Relaxed structures from a DFT study of these cases:
- a Ge dangling bond (backed by three O) with added O near the interface of GeO2 on Ge(001)
- a Ge dangling bond (backed by three O) near the interface of GeO2 on Ge(001)

They can include metastable forms and reference structures, such as a clean host or a free molecule. Learned potentials proposed many of the starting structures, and made any amorphous part.

A periodic cell (Ge124H5O64, charge +1), relaxed in r2SCAN:
193
Lattice="11.3532 0 0 0 11.3532 0 0.4811 -0.3806 28.5721" pbc="T T T"
H 4.294 9.221 0.011
O 4.925 4.92 0.103
O 8.233 2.041 0.233
O 10.86 10.146 0.175
O 5.691 0.545 0.592
O 8.68 8.172 0.679
O 3.193 2.769 0.763
H 0.032 5.395 0.878
Ge 10.367 4.302 1.2
Ge 2.016 7.475 1.294
Ge 7.112 1.262 1.404
Ge 2.021 1.56 1.358
Ge 7.519 7.003 1.439
Ge 9.823 9.378 1.399
Ge 4.258 4.007 1.471
Ge 3.889 9.111 1.464
Ge 0.182 2.623 2.596
Ge 8.572 11.088 2.646
Ge 2.902 5.593 2.69
Ge 5.778 8.218 2.735
Ge 3.068 11.104 2.666
Ge 5.852 2.748 2.835
Ge 8.785 5.439 2.761
Ge 0.202 8.316 2.751
Ge 10.059 1.202 4.02
Ge 4.453 1.188 4.144
Ge 1.502 4.124 4.1
Ge 7.174 9.722 4.127
Ge 7.306 4.107 4.214
Ge 4.406 6.835 4.205
Ge 10.204 6.862 4.193
Ge 1.545 9.838 4.152
Ge 2.977 2.659 5.489
Ge 8.672 8.32 5.509
Ge 2.993 8.363 5.546
Ge 8.715 2.63 5.55
Ge 5.845 5.484 5.635
Ge 0.113 11.216 5.557
Ge 5.843 11.159 5.609
Ge 0.183 5.465 5.656
Ge 7.281 1.234 6.999
Ge 1.55 1.286 6.962
Ge 4.399 4.042 6.994
Ge 10.089 4.057 7.027
Ge 1.605 6.933 7.012
Ge 7.26 6.955 6.994
Ge 4.4 9.761 7.009
Ge 10.065 9.759 6.976
Ge 5.837 2.646 8.414
Ge 0.172 2.675 8.446
Ge 3.016 5.506 8.434
Ge 8.663 5.52 8.398
Ge 0.15 8.348 8.404
Ge 5.843 8.364 8.431
Ge 2.973 11.212 8.38
Ge 8.677 11.179 8.442
Ge 4.388 1.255 9.836
Ge 7.247 4.115 9.815
Ge 10.069 6.935 9.842
Ge 1.579 9.783 9.808
Ge 10.112 1.253 9.863
Ge 1.581 4.101 9.877
Ge 4.438 6.936 9.858
Ge 7.239 9.787 9.881
Ge 8.691 2.735 11.229
Ge 3.014 8.397 11.243
Ge 5.779 -0.15 11.28
Ge 3.012 2.682 11.302
Ge 5.842 5.506 11.275
Ge 11.495 5.533 11.271
Ge 8.666 8.361 11.293
Ge 0.19 11.177 11.262
Ge 7.203 1.361 12.59
Ge 1.574 6.991 12.638
Ge 1.606 1.218 12.715
Ge 4.42 4.128 12.735
Ge 10.093 4.12 12.73
Ge 7.227 6.935 12.713
Ge 10.125 9.786 12.693
Ge 4.377 9.799 12.762
Ge 8.635 -0.054 13.919
Ge 11.544 2.645 14.094
Ge 2.958 5.589 14.077
Ge 5.783 8.34 14.149
Ge 11.579 8.376 14.144
Ge 5.858 2.712 14.153
Ge 8.677 5.579 14.155
Ge 2.981 -0.147 14.273
Ge 7.321 9.829 15.329
Ge 10.043 1.238 15.446
Ge 1.611 4.102 15.47
Ge 4.511 1.252 15.637
Ge 7.263 4.164 15.591
Ge 4.253 7.011 15.624
Ge 10.168 6.953 15.571
Ge 1.537 9.774 15.764
Ge 9.173 8.936 16.621
Ge 10.884 10.776 16.827
Ge 6.033 -0.217 16.882
Ge 8.938 2.901 16.865
Ge 3.321 3.027 16.893
Ge 11.358 5.259 16.888
Ge 5.624 5.46 16.891
Ge 2.953 8.407 17.31
O 10.126 4.088 17.387
O 4.495 4.223 17.515
H 6.925 0.64 17.782
H 0.634 5.675 18.198
O 6.335 6.465 18.19
O 8.428 8.815 18.241
O 8.434 2.238 18.445
O 2.482 2.48 18.363
Ge 4.711 9.758 18.387
O 10.782 0.156 18.472
O 2.119 7.457 18.64
O 3.969 -0.211 19.23
O 10.703 7.486 19.431
O 6.64 3.966 19.616
O 5.541 8.812 19.65
Ge 9.209 8.382 19.739
Ge 6.345 7.262 19.753
O 1.112 9.758 19.759
Ge 8.178 3.146 19.908
Ge 0.986 8.019 19.862
Ge 2.556 3.026 20.014
Ge 11.07 10.786 20.035
O 3.696 4.336 20.221
O 9.54 4.171 20.282
O 1.006 3.705 20.418
O 7.948 7.444 20.484
O 9.715 9.819 20.626
Ge 5.356 4.507 20.702
Ge 4.001 0.294 20.885
O 5.566 6.221 20.946
O 2.973 1.693 21.067
O 11.502 0.651 21.178
O 7.972 2.121 21.314
Ge 10.911 3.963 21.344
O 5.631 0.729 21.367
O 1.3 7.613 21.54
O 3.545 10.296 21.881
Ge 6.445 2.051 22.156
O 5.566 3.571 22.174
O 10.966 5.447 22.227
O 10.632 2.81 22.623
O 5.79 8.507 22.584
Ge 11.383 1.254 22.807
Ge 0.513 6.772 22.862
Ge 4.492 9.576 23.154
O 1.605 1.404 23.54
O 10.462 0.201 23.826
O 7.791 6.475 23.788
Ge 6.216 7.289 23.801
O 10.55 7.558 23.774
O 6.713 1.8 23.853
H 3.908 3.618 23.992
O 1.769 6.325 23.99
O 4.791 6.252 24.02
O 3.296 8.687 24.058
O 5.051 10.892 24.173
O 3.022 3.838 24.313
Ge 3.283 7.017 24.575
Ge 6.499 0.309 24.715
Ge 9.305 6.748 24.718
O 7.997 10.761 24.666
Ge 2.069 2.484 24.834
Ge 9.479 0.147 25.243
O 6.196 8.407 25.166
O 9.984 5.235 25.391
O 0.55 3.074 25.513
O 3.046 1.535 25.935
O 9.2 1.762 25.946
O 8.847 7.754 26.089
Ge 11.227 4.449 26.331
O 3.204 6.978 26.328
O 1.561 10.408 26.26
O 6.356 0.728 26.416
O 10.09 10.366 26.403
Ge 7.173 8.049 26.552
O 0.482 7.91 26.744
Ge 2.698 0.177 26.961
Ge 11.542 9.624 27.016
O 6.479 6.534 27.089
O 7.655 3.921 27.218
O 1.123 5.284 27.161
Ge 8.824 2.655 27.39
Ge 1.808 6.906 27.401
O 4.149 10.634 27.376
O 6.921 9.438 27.588
Ge 5.875 10.869 27.578
O 10.351 3.637 27.798
Ge 6.947 5.254 28.204
O 1.818 0.686 28.382

A periodic cell (Ge124H5O64, charge -1), relaxed in r2SCAN:
193
Lattice="11.3532 0 0 0 11.3532 0 0.4811 -0.3806 28.5721" pbc="T T T"
H 4.268 9.223 0.037
O 10.805 10.159 0.147
O 4.934 5 0.187
O 5.693 0.491 0.645
O 8.678 8.188 0.748
O 3.236 2.776 0.841
H 11.024 5.109 0.927
Ge 7.181 1.303 1.271
Ge 9.982 3.998 1.298
Ge 1.977 7.437 1.309
Ge 9.825 9.406 1.431
Ge 1.977 1.659 1.459
Ge 4.285 4.042 1.53
Ge 7.61 6.943 1.538
Ge 3.867 9.101 1.495
Ge 8.613 11.172 2.65
Ge 0.176 2.771 2.748
Ge 5.808 8.211 2.736
Ge 3.069 11.142 2.679
Ge 5.96 2.796 2.802
Ge 2.899 5.597 2.756
Ge 0.204 8.335 2.79
Ge 8.91 5.456 2.951
Ge 4.523 1.231 4.123
Ge 10.131 1.229 4.086
Ge 7.202 9.771 4.117
Ge 1.558 4.137 4.223
Ge 4.425 6.863 4.237
Ge 1.568 9.862 4.183
Ge 7.325 4.173 4.284
Ge 10.208 6.958 4.315
Ge 3.077 2.705 5.536
Ge 8.739 2.658 5.582
Ge 3.014 8.389 5.578
Ge 8.703 8.428 5.574
Ge 0.135 11.222 5.617
Ge 5.881 11.199 5.617
Ge 0.224 5.527 5.72
Ge 5.839 5.502 5.693
Ge 1.606 1.316 6.971
Ge 7.316 1.266 7.034
Ge 7.286 6.999 7.007
Ge 4.435 9.798 7.022
Ge 4.438 4.07 7.084
Ge 10.119 4.091 7.055
Ge 1.642 6.97 7.076
Ge 10.09 9.81 7.066
Ge 3.007 -0.112 8.403
Ge 8.69 5.559 8.418
Ge 0.215 2.705 8.46
Ge 5.892 2.674 8.467
Ge 3.047 5.54 8.494
Ge 0.18 8.38 8.459
Ge 5.871 8.396 8.453
Ge 8.707 11.238 8.503
Ge 1.615 9.818 9.844
Ge 4.422 1.28 9.862
Ge 10.153 1.301 9.902
Ge 1.605 4.128 9.912
Ge 7.293 4.15 9.852
Ge 4.475 6.973 9.897
Ge 10.098 6.956 9.875
Ge 7.267 9.817 9.909
Ge 0.223 -0.144 11.294
Ge 5.805 -0.126 11.307
Ge 3.042 2.703 11.323
Ge 8.739 2.78 11.269
Ge 5.879 5.534 11.306
Ge 11.516 5.553 11.308
Ge 3.046 8.429 11.277
Ge 8.693 8.384 11.315
Ge 7.236 1.388 12.601
Ge 1.64 1.246 12.744
Ge 1.603 7.014 12.659
Ge 7.263 6.959 12.742
Ge 10.152 9.806 12.711
Ge 4.448 4.148 12.752
Ge 10.126 4.15 12.778
Ge 4.406 9.826 12.793
Ge 8.657 -0.035 13.931
Ge 11.579 2.668 14.123
Ge 2.983 5.603 14.094
Ge 5.886 2.728 14.166
Ge 8.707 5.605 14.191
Ge 0.248 8.39 14.165
Ge 5.812 8.362 14.169
Ge 3.011 -0.124 14.298
Ge 7.345 9.851 15.349
Ge 10.072 1.249 15.45
Ge 1.641 4.122 15.501
Ge 7.287 4.178 15.604
Ge 4.286 7.021 15.631
Ge 10.199 6.967 15.609
Ge 4.546 1.268 15.658
Ge 1.562 9.79 15.772
Ge 9.195 8.952 16.633
Ge 10.907 10.785 16.826
Ge 6.046 -0.216 16.913
Ge 8.953 2.898 16.864
Ge 3.355 3.041 16.906
Ge 11.379 5.259 16.924
Ge 5.65 5.47 16.903
Ge 2.963 8.396 17.296
O 10.143 4.078 17.396
O 4.515 4.245 17.539
H 6.928 0.624 17.837
O 6.371 6.465 18.204
O 8.432 8.835 18.247
H 0.635 5.628 18.256
O 8.433 2.216 18.432
O 2.525 2.467 18.372
Ge 4.7 9.748 18.389
O 10.795 0.168 18.468
O 2.119 7.42 18.602
O 3.92 -0.239 19.227
O 10.691 7.466 19.406
O 6.643 3.945 19.609
Ge 9.215 8.382 19.739
O 5.529 8.801 19.656
O 1.112 9.717 19.686
Ge 6.349 7.261 19.766
Ge 0.985 7.981 19.824
Ge 8.17 3.105 19.904
Ge 2.566 3.025 20.021
Ge 11.098 10.768 20.012
O 3.703 4.337 20.231
O 9.532 4.124 20.272
O 1.004 3.699 20.377
O 7.95 7.459 20.494
O 9.742 9.811 20.619
Ge 5.368 4.489 20.706
Ge 3.96 0.27 20.882
O 5.583 6.203 20.951
O 11.584 0.612 21.143
O 2.978 1.698 21.079
O 5.606 0.683 21.321
O 7.954 2.056 21.289
Ge 10.914 3.922 21.325
O 1.308 7.571 21.494
O 3.464 10.285 21.873
Ge 6.428 1.986 22.138
O 5.589 3.532 22.158
O 10.946 5.43 22.157
O 10.64 2.734 22.561
O 5.695 8.52 22.585
Ge 11.384 1.175 22.787
Ge 0.474 6.76 22.816
Ge 4.384 9.56 23.167
O 1.59 1.236 23.558
O 10.493 7.623 23.614
O 10.361 0.091 23.664
O 7.722 6.532 23.672
O 6.638 1.725 23.831
Ge 6.133 7.289 23.783
H 4.059 3.439 23.879
O 1.711 6.274 23.948
O 3.135 3.675 24.034
O 4.716 6.235 23.967
O 3.189 8.651 24.046
O 4.948 10.879 24.168
Ge 9.248 6.814 24.584
Ge 3.211 6.975 24.568
O 7.899 10.63 24.57
Ge 6.438 0.231 24.709
Ge 2.11 2.451 24.72
Ge 9.393 0.05 25.109
O 0.61 3.245 25.103
O 9.954 5.297 25.116
O 6.079 8.336 25.197
O 8.992 1.671 25.65
O 2.986 1.615 25.985
O 8.794 7.801 25.967
Ge 11.144 4.431 26.081
O 3.135 6.897 26.311
O 10.072 10.34 26.297
O 1.523 10.511 26.304
O 6.294 0.674 26.392
Ge 7.139 8.024 26.544
O 0.486 7.954 26.68
Ge 2.656 0.263 27.042
O 0.952 5.285 27.044
Ge 11.515 9.651 26.995
O 6.561 6.497 27.142
Ge 8.77 2.574 27.153
O 7.528 3.807 27.212
O 10.279 3.47 27.266
Ge 1.709 6.842 27.376
O 4.101 10.691 27.431
O 6.88 9.424 27.56
Ge 5.842 10.864 27.619
Ge 7.018 5.187 28.249
O 8.567 1.33 28.366
O 1.794 0.768 28.469

A periodic cell (Ge124H5O64, charge +1), relaxed in HSE06:
193
Lattice="11.3532 0 0 0 11.3532 0 0.4811 -0.3806 28.5721" pbc="T T T"
H 4.278 9.258 0.034
O 4.941 4.907 0.121
O 10.821 10.173 0.194
O 8.226 2.081 0.274
O 5.718 0.542 0.574
O 8.669 8.183 0.715
O 3.187 2.777 0.799
H 0.047 5.406 0.9
Ge 10.376 4.316 1.221
Ge 2.017 7.485 1.309
Ge 7.109 1.264 1.415
Ge 2.021 1.566 1.377
Ge 9.811 9.387 1.42
Ge 4.257 4.012 1.485
Ge 7.513 7.007 1.452
Ge 3.887 9.126 1.49
Ge 0.179 2.628 2.61
Ge 2.903 5.605 2.699
Ge 3.06 11.114 2.692
Ge 8.566 11.096 2.666
Ge 5.843 2.745 2.849
Ge 8.78 5.443 2.772
Ge 5.778 8.222 2.751
Ge 0.197 8.322 2.759
Ge 10.056 1.208 4.032
Ge 1.501 4.132 4.105
Ge 7.169 9.728 4.142
Ge 4.448 1.193 4.164
Ge 7.302 4.107 4.221
Ge 4.403 6.842 4.216
Ge 10.2 6.867 4.2
Ge 1.537 9.84 4.165
Ge 2.971 2.668 5.496
Ge 8.67 8.325 5.515
Ge 8.712 2.635 5.558
Ge 5.842 5.487 5.64
Ge 2.988 8.368 5.553
Ge 0.107 11.222 5.567
Ge 5.839 11.163 5.622
Ge 0.181 5.471 5.661
Ge 7.279 1.24 7.006
Ge 1.547 1.293 6.965
Ge 4.396 4.048 6.998
Ge 10.087 4.062 7.031
Ge 1.602 6.938 7.017
Ge 7.258 6.959 6.996
Ge 4.395 9.764 7.015
Ge 10.059 9.763 6.982
Ge 0.169 2.68 8.448
Ge 5.834 2.651 8.416
Ge 3.013 5.511 8.435
Ge 8.661 5.527 8.4
Ge 0.146 8.352 8.406
Ge 5.841 8.367 8.431
Ge 2.969 11.219 8.382
Ge 8.674 11.183 8.446
Ge 4.385 1.259 9.837
Ge 7.245 4.12 9.813
Ge 10.066 6.941 9.843
Ge 1.576 9.788 9.806
Ge 10.11 1.258 9.862
Ge 1.578 4.105 9.877
Ge 4.435 6.941 9.855
Ge 7.235 9.79 9.881
Ge 8.69 2.74 11.224
Ge 3.013 8.403 11.237
Ge 5.776 -0.147 11.277
Ge 3.008 2.685 11.299
Ge 5.839 5.51 11.269
Ge 11.492 5.537 11.268
Ge 8.664 8.367 11.292
Ge 11.539 11.181 11.258
Ge 7.204 1.362 12.582
Ge 1.573 6.997 12.627
Ge 1.602 1.22 12.71
Ge 4.417 4.131 12.726
Ge 10.09 4.123 12.725
Ge 7.222 6.94 12.704
Ge 10.123 9.792 12.69
Ge 4.372 9.803 12.757
Ge 8.636 -0.048 13.918
Ge 11.54 2.645 14.087
Ge 5.855 2.711 14.135
Ge 2.955 5.594 14.064
Ge 8.672 5.583 14.141
Ge 5.78 8.344 14.14
Ge 11.58 8.383 14.132
Ge 2.975 -0.146 14.265
Ge 7.317 9.835 15.321
Ge 10.039 1.247 15.448
Ge 1.606 4.107 15.454
Ge 10.166 6.96 15.547
Ge 4.507 1.256 15.618
Ge 7.256 4.164 15.568
Ge 4.249 7.015 15.609
Ge 1.53 9.778 15.756
Ge 9.177 8.941 16.602
Ge 10.883 10.782 16.829
Ge 6.023 -0.212 16.871
Ge 8.928 2.914 16.855
Ge 3.318 3.029 16.867
Ge 11.349 5.264 16.864
Ge 5.619 5.455 16.865
Ge 2.945 8.401 17.291
O 10.11 4.106 17.357
O 4.489 4.223 17.479
H 6.914 0.644 17.773
H 0.635 5.682 18.169
O 6.35 6.44 18.158
O 8.447 8.787 18.218
O 2.486 2.469 18.329
O 8.418 2.264 18.432
Ge 4.704 9.75 18.367
O 10.798 0.132 18.485
O 2.108 7.442 18.605
O 3.972 -0.241 19.234
O 10.695 7.454 19.427
O 6.617 3.965 19.611
O 5.553 8.789 19.593
Ge 6.342 7.242 19.712
Ge 9.206 8.353 19.719
O 1.098 9.711 19.741
Ge 0.979 7.979 19.837
Ge 8.155 3.158 19.897
Ge 2.535 2.997 19.982
Ge 11.077 10.748 20.038
O 3.669 4.305 20.203
O 9.515 4.177 20.285
O 0.968 3.632 20.374
O 7.937 7.42 20.448
O 9.713 9.785 20.599
Ge 5.323 4.505 20.677
Ge 4.001 0.282 20.878
O 5.527 6.217 20.886
O 2.961 1.667 21.021
O 11.548 0.54 21.229
O 7.938 2.134 21.295
Ge 10.895 3.925 21.318
O 5.612 0.752 21.362
O 1.282 7.56 21.508
O 3.572 10.292 21.89
Ge 6.423 2.071 22.147
O 5.546 3.587 22.151
O 11.038 5.357 22.262
O 10.574 2.734 22.544
O 5.796 8.482 22.587
Ge 11.416 1.246 22.808
Ge 0.523 6.737 22.849
Ge 4.518 9.568 23.154
O 1.637 1.533 23.492
O 10.546 7.502 23.748
O 6.678 1.827 23.842
O 7.793 6.455 23.796
Ge 6.226 7.276 23.804
O 10.593 0.225 23.929
O 1.791 6.346 23.975
O 4.798 6.259 24.042
H 3.936 3.665 24.083
O 3.332 8.69 24.073
O 5.107 10.873 24.155
O 3.063 3.874 24.434
Ge 3.291 7.024 24.584
O 8.048 10.836 24.607
Ge 6.527 0.329 24.697
Ge 9.307 6.724 24.717
Ge 2.08 2.515 24.859
O 6.229 8.397 25.156
Ge 9.513 0.167 25.265
O 9.994 5.233 25.42
O 0.566 3.094 25.544
O 3.019 1.512 25.933
O 9.216 1.76 25.996
O 8.846 7.733 26.078
O 3.187 6.985 26.332
O 1.555 10.402 26.301
O 6.382 0.704 26.401
Ge 11.23 4.453 26.364
O 10.084 10.358 26.413
Ge 7.181 8.039 26.55
O 0.487 7.923 26.8
Ge 2.699 0.17 26.976
Ge 11.531 9.631 27.046
O 6.489 6.537 27.103
O 1.106 5.303 27.195
O 7.683 3.94 27.25
Ge 8.838 2.668 27.423
Ge 1.812 6.912 27.421
O 4.164 10.649 27.369
O 6.91 9.427 27.573
Ge 5.886 10.866 27.568
O 10.362 3.645 27.829
Ge 6.944 5.259 28.216
O 1.841 0.681 28.402

A periodic cell (Ge124H5O64, net moment 1 μB), relaxed in HSE06:
193
Lattice="11.3532 0 0 0 11.3532 0 0.4811 -0.3806 28.5721" pbc="T T T"
O 8.194 1.941 0.045
H 4.274 9.248 0.046
O 4.92 4.991 0.196
O 10.778 10.18 0.164
O 5.73 0.505 0.605
O 8.676 8.176 0.749
O 3.219 2.772 0.85
H 11.302 5.293 0.994
Ge 7.161 1.291 1.332
Ge 1.994 7.444 1.302
Ge 2.011 1.604 1.439
Ge 10.284 4.217 1.436
Ge 9.815 9.394 1.427
Ge 4.27 4.03 1.53
Ge 7.561 6.956 1.485
Ge 3.878 9.1 1.501
Ge 2.898 5.601 2.744
Ge 5.8 8.204 2.745
Ge 3.075 11.118 2.699
Ge 8.591 11.134 2.662
Ge 0.228 2.666 2.772
Ge 5.912 2.765 2.826
Ge 0.205 8.328 2.771
Ge 8.825 5.478 2.927
Ge 10.09 1.2 4.089
Ge 7.187 9.747 4.132
Ge 4.497 1.211 4.151
Ge 1.559 4.139 4.213
Ge 4.418 6.85 4.236
Ge 1.555 9.845 4.18
Ge 7.308 4.127 4.278
Ge 10.214 6.936 4.285
Ge 3.051 2.684 5.544
Ge 8.73 2.64 5.59
Ge 3.005 8.377 5.572
Ge 8.69 8.391 5.563
Ge 0.128 11.21 5.61
Ge 5.866 11.177 5.625
Ge 0.205 5.504 5.71
Ge 5.842 5.494 5.681
Ge 7.3 1.247 7.032
Ge 1.584 1.302 6.976
Ge 7.277 6.98 7.008
Ge 4.418 9.78 7.024
Ge 10.081 9.789 7.045
Ge 4.431 4.059 7.065
Ge 10.106 4.077 7.056
Ge 1.629 6.957 7.059
Ge 8.678 5.544 8.417
Ge 0.168 8.364 8.446
Ge 5.859 8.381 8.447
Ge 2.993 11.228 8.4
Ge 0.199 2.691 8.46
Ge 5.873 2.659 8.458
Ge 3.034 5.524 8.476
Ge 8.695 11.211 8.49
Ge 7.276 4.136 9.842
Ge 1.6 9.803 9.833
Ge 4.406 1.268 9.857
Ge 10.137 1.281 9.89
Ge 1.595 4.115 9.901
Ge 10.086 6.947 9.867
Ge 4.46 6.958 9.882
Ge 7.253 9.801 9.902
Ge 5.793 -0.139 11.296
Ge 3.029 2.694 11.316
Ge 8.721 2.761 11.253
Ge 5.861 5.521 11.293
Ge 11.508 5.543 11.292
Ge 3.034 8.415 11.261
Ge 8.681 8.374 11.309
Ge 0.208 11.195 11.281
Ge 7.222 1.375 12.589
Ge 1.593 7.004 12.644
Ge 1.625 1.233 12.729
Ge 4.435 4.139 12.743
Ge 7.244 6.949 12.726
Ge 10.14 9.798 12.702
Ge 10.113 4.137 12.754
Ge 4.392 9.814 12.777
Ge 8.647 -0.041 13.92
Ge 5.873 2.717 14.148
Ge 11.564 2.658 14.105
Ge 2.972 5.599 14.082
Ge 0.242 8.385 14.145
Ge 8.692 5.592 14.164
Ge 5.797 8.352 14.155
Ge 2.995 -0.135 14.28
Ge 7.331 9.845 15.329
Ge 10.055 1.251 15.44
Ge 1.626 4.115 15.478
Ge 4.529 1.261 15.634
Ge 7.273 4.169 15.58
Ge 4.27 7.021 15.622
Ge 10.186 6.963 15.569
Ge 1.548 9.785 15.755
Ge 9.188 8.946 16.603
Ge 10.895 10.783 16.81
Ge 6.038 -0.212 16.89
Ge 8.941 2.905 16.854
Ge 3.339 3.033 16.882
Ge 11.362 5.263 16.89
Ge 5.639 5.46 16.878
Ge 2.957 8.409 17.286
O 10.124 4.095 17.36
O 4.508 4.229 17.491
H 6.928 0.64 17.797
H 0.632 5.669 18.206
O 6.372 6.43 18.18
O 8.446 8.807 18.215
O 2.52 2.467 18.348
O 8.422 2.234 18.42
Ge 4.705 9.752 18.375
O 10.795 0.147 18.453
O 2.109 7.456 18.595
O 3.953 -0.247 19.236
O 10.7 7.484 19.406
O 6.646 3.943 19.621
O 5.541 8.776 19.601
Ge 6.353 7.242 19.729
Ge 9.211 8.376 19.715
O 1.098 9.736 19.721
Ge 0.984 8.003 19.826
Ge 8.173 3.112 19.897
Ge 2.561 3.013 19.996
Ge 11.075 10.774 20.011
O 3.714 4.303 20.211
O 9.541 4.117 20.265
O 1.007 3.686 20.364
O 7.949 7.445 20.453
O 9.716 9.813 20.584
Ge 5.365 4.489 20.698
Ge 3.976 0.277 20.881
O 5.574 6.201 20.913
O 2.96 1.679 21.042
O 11.523 0.615 21.157
O 5.602 0.724 21.339
O 7.954 2.077 21.287
Ge 10.924 3.934 21.309
O 1.298 7.588 21.492
O 3.508 10.298 21.885
Ge 6.438 2.018 22.142
O 10.982 5.434 22.146
O 5.589 3.551 22.158
O 10.666 2.771 22.568
O 5.719 8.509 22.58
Ge 11.386 1.209 22.788
Ge 0.487 6.767 22.811
Ge 4.429 9.566 23.165
O 1.594 1.309 23.546
O 10.503 7.587 23.64
O 10.401 0.161 23.738
O 7.739 6.51 23.697
O 6.671 1.751 23.831
Ge 6.156 7.28 23.77
H 3.993 3.509 23.939
O 1.734 6.314 23.94
O 4.735 6.246 23.978
O 3.245 8.666 24.06
O 3.084 3.736 24.157
O 5.01 10.873 24.164
Ge 9.263 6.784 24.604
Ge 3.233 6.992 24.562
O 7.944 10.694 24.601
Ge 6.47 0.266 24.705
Ge 2.082 2.463 24.768
Ge 9.428 0.088 25.164
O 9.982 5.287 25.18
O 6.121 8.342 25.167
O 0.575 3.172 25.277
O 9.049 1.682 25.801
O 2.984 1.581 25.978
O 8.796 7.761 25.988
Ge 11.15 4.438 26.174
O 3.141 6.915 26.304
O 10.09 10.339 26.319
O 1.537 10.473 26.325
O 6.319 0.679 26.394
Ge 7.143 8.024 26.526
O 0.494 7.949 26.754
Ge 2.67 0.235 27.028
Ge 11.52 9.647 27.021
O 0.983 5.293 27.094
O 6.523 6.518 27.132
Ge 8.792 2.632 27.248
O 7.532 3.836 27.235
O 10.259 3.59 27.442
Ge 1.746 6.85 27.384
O 4.121 10.69 27.43
O 6.871 9.415 27.545
Ge 5.855 10.86 27.595
Ge 6.966 5.211 28.224
O 1.817 0.736 28.46
